Calculated properties

PBEsol + non-self-consistent spin-orbit coupling on rescaled r2SCAN geometries predicts that a suspended (112)-oriented film, 0.65 nm in thickness, of tetragonal tantalum phosphide (TaP) [I4₁md] (6 atomic layers thick, inequivalent surfaces, Ta termination on top, current in the [11̄0] direction at 300 K) (remark: not checked against measurements; functionals differ widely on its moments) has a ballistic conductance per width (Fermi level shifted by -0.2 eV) of 2.92 G₀/nm, a ballistic conductance per width (Fermi level shifted by -0.1 eV) of 3.63 G₀/nm, a ballistic conductance per width (Fermi level shifted by +0.1 eV) of 2.86 G₀/nm and a ballistic conductance per width (Fermi level shifted by +0.2 eV) of 3.09 G₀/nm.

r2SCAN + T-matrix and Boltzmann transport predicts that a N dopant on a C site (N(C)) in beta-silicon carbide (+1 charge state, 1 × 10²⁰ defects per cm³, excluding phonon scattering by free carriers) (remark: this method missed its lab check on dopants that give free carriers; the change in the bonds probably reaches beyond the atoms calculated) has a lattice thermal conductivity at 300 K (with only the defect's mass change) of 504 W/(m K).

ωB97X-D3(BJ) gives gaseous RuF⁺ (quintet, cation of: ruthenium monofluoride) a Ru-F distance of 1.818 Å.

r2SCAN+rVV10 gives a vacuum-separated HfO₂ (010) slab containing 2 cation planes and constructed from the nonpolar orthorhombic structure (space group Pbcn) (indices based on a 4.9 × 5.7 × 5.2 Å unit cell, bare surfaces) (remark: not checked against measurements) a spacing between cation layers 1 and 2 (counted from the surface, mean of both faces) of 2.706 Å.

HSE06 on r2SCAN+rVV10 geometries gives a 3-layer stack of InSe in AbbA BccB AbbA stacking (stacking listed bottom to top, anions in uppercase) (remark: not checked against measurements) a computed band gap of 1.63 eV.

HSE06 ΔSCF predicts that an O atom (bonded to 2 Si at 1.60 to 1.61 Å with an angle of 146°; 3.8 Å from the defect's centre; 5.6 Å into the amorphous SiO2 from the interface) at interstitial H (charge -1; 4.3 Å into the amorphous SiO2 from the interface) in a stack of SiO₂-capped Si₀.₇₅Ge₀.₂₅(001) pseudomorphically strained to silicon (remark: atoms' shifts narrowly missed their lab check; one small model of the interface; the alloy is an ordered stand-in) has a core-level O 1s binding-energy shift (relative to the same atom without the defect) of -0.61 eV.

r2SCAN+rVV10 gives AlCl3 adsorbed on β-Si3N4(10-10) with 4.5 NH2 and 4.5 NH per nm² (coverage 0.76 per nm², intact) a deformation energy of the surface of 1.39 eV, a deformation energy of the adsorbate of 1.93 eV, an interaction energy of the deformed adsorbate and surface of -6.01 eV, a nonlocal dispersion term of the adsorption energy of -0.39 eV, a zero-point energy change on adsorption of 0.03 eV and a highest harmonic wavenumber of the adsorbate of 496 cm-1.

r2SCAN gives a Zn atom (neighbours O at 1.91, 1.96, 2.00 and 2.29 Å; nearest metal Zn at 2.97 Å; 1.93 Å from the defect) at an O vacancy (charge +2; the missing O was bonded to 1 Ga and 2 Zn; nearest metals Zn at 1.9 Å, Zn at 2.0 Å, Ga at 2.2 Å, Zn at 3.3 Å and Ga at 3.5 Å) in amorphous InGaZnO4 of low density (5.24 g/cm³) (remark: such values missed their lab check; a learned potential made the glass) a quadrupole coupling C_Q of ⁶⁷Zn of 22.0 MHz and a field-gradient asymmetry η of 0.27.

HSE06 gives Pt-substitutional Ag in freestanding ML 1T-PtS₂ (remark: such sites, shapes and spins missed their lab check) a net spin moment (charge +1) of 0.0 μB, a distance from the Ag atom to its nearest neighbour, S (charge +1) of 2.42 Å, a Bader charge of the Ag atom (charge +1) of 0.60 e, a net spin moment (charge 0) of 1 μB, a distance from the Ag atom to its nearest neighbour, S (charge 0) of 2.40 Å and a Bader charge of the Ag atom (charge 0) of 0.61 e.

LDA predicts that CaHfO₃ perovskite (epitaxial (001) film at 0% misfit strain, P21/m symmetry, a_pc ≤ b_pc, single-domain state at 0 K, strain held fixed) (remark: not checked against measurements; functionals give different space groups) has a mean static permittivity of 28.9, a static permittivity normal to the film of 23.9, a static permittivity along a of 23.6, a static permittivity along b of 39.3 and a static permittivity along c of 23.9.

PBEsol ΔSCF on HSE06 geometries gives an Al atom (bonded to 6 O at 1.86 to 1.98 Å; 1.7 Å into the amorphous Al2O3 from the interface at the Ga face (0001) of Al0.25Ga0.75N) in a stack of Al2O3 on Al0.25Ga0.75N(0001) (remark: atoms' shifts narrowly missed their lab check; one small model of the interface; the glass has partly ordered; the frozen core made Al's shifts 12% off in test molecules; includes this model's interface dipole) a core-level Al 2p binding-energy shift (relative to the mean line inside the Al0.25Ga0.75N) of 0.68 eV, an initial-state part of the Al 2p shift (relative to the mean line inside the Al0.25Ga0.75N) of 0.14 eV and a final-state (screening) part of the Al 2p shift (relative to the mean line inside the Al0.25Ga0.75N) of 0.54 eV.

B2GP-PLYP-D3(BJ)//ωB97X-D3(BJ) gives the gas-phase dissociative electron attachment e⁻ + Ir(NH2) → Ir⁻ + NH2 (remark: not checked against measurements) a thermochemical threshold energy at 0 K of 1.60 eV.

CCSD(T) with measured sublimation enthalpies and rev-vdW-DF2's formation energy of the solid predicts that the reaction of gaseous Ni(PF₃)₄ with 1/2 Si₂H₆(g) to give solid NiSi, 4 PF₃(g) and 3/2 H₂(g) has a reaction enthalpy at 298 K of 0.49 eV.

BEEF-vdW on rescaled rev-vdW-DF2 geometries gives Al-terminated RuAl(100) with one Ru atom 1.3 Å below the surface replaced by Zr (remark: the same calculation in rev-vdW-DF2 missed its lab check on pure metals) a substitution energy (Zr taken from solid Zr, Ru returned to solid Ru) of 1.30 eV and a segregation energy (from the like site 4.3 Å deep, negative if this site is favored) of 1.03 eV.

RPBE//r2SCAN+rVV10 gives the reaction InCl3* + NMe3(g) → InCl3(NMe3)* at a top In atom (originally bonded to 5 O) on clean In₂O₃(111) slab with the bixbyite structure (1.78 nm² supercell) (remark: not checked against measurements; a state may be metastable; the last uptake includes an O atom's return to its site) a reaction energy of the ligand's uptake of -0.95 eV.

r2SCAN predicts that P hopping between interstitial positions in wurtzite beryllium oxide (path: the lowest for long-range travel, charge -1) (remark: a rival form or path lies close; not checked against measurements) has a migration volume (positive if pressure raises the barrier) of 0.9 Å³, a slope of the migration barrier with tensile biaxial strain in the (001) plane of -72 meV/%, a slope of the migration barrier with tensile strain under uniaxial stress along [100] (minimum over orientations) of -74 meV/% and a slope of the migration barrier with tensile strain under uniaxial stress along [100] (maximum over orientations) of 13 meV/%.

ωB97M-V//r2SCAN+rVV10 gives Hf(NMe2)4 adsorbed on bare GaN(10-10) (coverage 0.55 per nm², intact) (remark: not checked against measurements) an adsorption energy (negative if bound) of -5.06 eV.

rev-vdW-DF2 gives the reaction cyclo[C(CHCH3)CCHCHCH]* → cyclo[C(CHCH2)CCHCHCH]* + H* on Ru(10-15) (remark: this method missed its lab check) an activation barrier from the adsorbed reactant of 0.35 eV.

r2SCAN predicts that Ni-doped polar orthorhombic ZrO₂ (Pca2₁) with Ni on 3.12% of cation sites and charge-compensating vacancies on 1.56% of O sites (zero stress, one Zr₃₁NiO₆₃ SQS supercell, coherent switching, oxygen moving across the cation planes, Pbcm pathway) (remark: the same calculation in r2SCAN+rVV10 missed its lab check; real films switch at far lower fields) has an intrinsic coercive field from the path's steepest slope (forward) of 14.3 MV/cm and an intrinsic coercive field from the path's steepest slope (backward) of 14.3 MV/cm.

r2SCAN+rVV10 gives pseudomorphic V on Rh(100) (1 monolayer) a work function of 3.96 eV, a shortest distance from the first layer to substrate Rh of 2.54 Å, a Bader charge per atom of the first layer of 0.66 e, a magnitude of the top layer's Hirshfeld spin moment per atom of 2.53 μB and a top layer's d-band centre relative to the Fermi level of 0.39 eV.

B2GP-PLYP-D3(BJ)//ωB97X-D3(BJ) predicts that the gas-phase dissociative ionization e⁻ + ZrCpCl → ZrCl⁺ + Cp + 2 e⁻ (remark: not checked against measurements) has a thermochemical threshold energy at 0 K of 11.67 eV.

HSE06 ΔSCF on r2SCAN geometries predicts that a W interstitial (Wᵢ) in corundum (alumina) (charge 0, atom: Al with 6 O at 1.82 to 2.04 Å, 4.7 Å from the defect) (remark: such values missed their lab check, which had only other elements) has a core-level Al 2p binding-energy shift (relative to the perfect crystal) of 0.37 eV.

r2SCAN predicts that an O atom (bonded to 1 In and 3 Zn; 3.04 Å from the defect) at interstitial H (charge -1; as H on metal; nearest metals In at 1.9 Å, In at 2.0 Å, Zn at 3.1 Å, Zn at 3.2 Å and In at 3.3 Å) in amorphous In-Ga-Zn oxide (In:Ga:Zn = 2:1:2) (remark: not checked against measurements; a learned potential made the glass; the structure isn't a minimum in HSE06; usually not the lowest form at this charge; without the cell's charged background, about 0.2 eV higher per unit of positive charge; with the core hole its sign may differ) has an initial-state O 1s binding-energy shift (relative to its element's mean in the defect-free film) of 0.07 eV and an initial-state O 1s binding-energy shift (relative to the same atom without the defect) of 0.07 eV.

PBE0-D3(BJ)/SMD//B3LYP-D4 gives aqueous-phase Ga–O bond scission by HF + H₃O⁺ in the Ga₂O₃ model cluster Ga(OH)₂(H₂O)-OGa(OH)₂(H₂O) (3 additional explicit water molecules, 1 M preassociated etchant, incoming ligand binds to the metal first) (remark: this method missed its lab check; the change with temperature is unreliable; the metal has fewer neighbors than in many solids, so may react far more easily than its film; the metal may hold too few waters; ωB97M-V's barriers on metals are below measured ones; forms with a further bridge, which can be much lower, were left out) a log10 of the Eyring rate per bond in s⁻¹ (80 °C, 1 mol/L of preassociated etchant) of 5.9.

r2SCAN + T-matrix and Boltzmann transport predicts that Zr on Ga's site in zinc-blende GaP [F-43m] (charge +1, no free-carrier scattering, 1e20 defects/cm³) (remark: this method missed its lab check on dopants that give free carriers; the defect's scattering is probably a little low) has a reduction of the lattice thermal conductivity at 300 K of 63 % and an added thermal resistivity at 300 K of 16 m K/kW.

r2SCAN ΔSCF on r2SCAN+rVV10 geometries predicts that an N atom (bonded to 2 C and Bi; one of 3 alike) of gaseous tris(dimethylamido)bismuth (Bi(NMe2)3) (free gas-phase molecule) (remark: its lab check passed, but lacked some of these elements) has a core-level N 1s binding energy (from the vacuum level, calibrated to one measured line) of 403.01 eV, a core-level N 1s binding-energy shift (relative to N bonded to 3 H in gaseous NH3) of -2.51 eV, an initial-state part of the N 1s shift (relative to N bonded to 3 H in gaseous NH3) of -0.03 eV and a final-state (screening) part of the N 1s shift (relative to N bonded to 3 H in gaseous NH3) of -2.48 eV.

HSE06-D3//r2SCAN+rVV10 predicts that adsorbed CF₃COOH on Si(111):H with every surface Si site bearing one H (molecular adsorption, coverage 0.87 nm⁻²) (remark: not checked against measurements; at best metastable, as a reacted form is lower in r2SCAN+rVV10) has an adsorption energy (negative if bound) of -0.27 eV.

ωB97M-V//ωB97X-D3(BJ) gives gaseous Y(EtCp) (name: (ethylcyclopentadienyl)yttrium) (remark: a ground state's spin is unsure) a Y 5s share of the orbital emptied by vertical ionization of 84 %, a Y 4d share of the orbital emptied by vertical ionization of 8 %, a share of the orbital emptied by vertical ionization that lies outside the free atoms' occupied shells of 6 % and a root-mean-square radius of the orbital emptied by vertical ionization of 2.2 Å.

harmonic transition-state theory on r2SCAN+rVV10//rev-vdW-DF2 gives RhCl(CO)₂(a) → RhCl(CO)(a) + CO(a) on hydrogen-precovered rhodium (111) at 6.0 H nm⁻² (supercell area of 1.01 nm²) (remark: the same calculation in rev-vdW-DF2 missed its lab check on clean surfaces' barriers; the saddle has no imaginary mode on a rigid slab; the saddle is mainly another motion than the bond's breaking; the slab's lower magnetic state isn't used; may be too fast, as any rise to the separated fragments isn't counted) a log10 of the forward rate constant in s⁻¹ (200 °C) of 11.1, a log10 of the forward rate constant in s⁻¹ (300 °C) of 11.4, a log10 of the forward rate constant in s⁻¹ (400 °C) of 11.6 and a log10 of the reaction probability per collision from the gas (300 °C, if the layer doesn't block it) of 0.0.

r2SCAN gives one extra Rh atom in amorphous SiC:H containing 42% H (defect charge +3, energetically preferred site of each cell, arithmetic mean over cells) (remark: the glass is a bond-switching model; charge or spin leaves the guest in some cells) a net spin moment of 0 μB.

scalar-relativistic r2SCAN gives an isolated pair of neutral Be and Ni atoms (lowest electronic state found, classical scattering by the repulsive part of the potential, Be striking Ni at rest, by laboratory energy) (remark: not checked against measurements) a nuclear stopping cross section (at 115 eV) of 43.1 eV Å², a nuclear stopping cross section (at 346 eV) of 70.9 eV Å², a nuclear stopping cross section (at 1154 eV) of 99.8 eV Å² and a nuclear stopping cross section (at 3461 eV) of 119 eV Å².

r2SCAN predicts that cubic molybdenum (Mo) [Im3̄m] (shear plane (123), shear direction [1̄1̄1], remaining stresses zero) has a volume change (at 19.2% shear strain) of 1.3 % and a volume change (at 21% shear strain) of 1.5 %.